DFT results

1. double perovskite Sr2YOsO6: DFT (r2SCAN) stiffness matrix element C46 3.5 GPa
2. Sc4AgAu2Zn (No. 166): DFT (r2SCAN) stiffness matrix element C11 168 GPa, stiffness matrix element C12 74.3 GPa, stiffness matrix element C13 63.4 GPa, stiffness matrix element C33 176 GPa, stiffness matrix element C44 37.5 GPa, stiffness matrix element C14 -15.5 GPa